Computed values

* yttrium tungsten oxide Y2WO6 in P212121: DFT (r2SCAN) electron Fröhlich coupling constant 6.35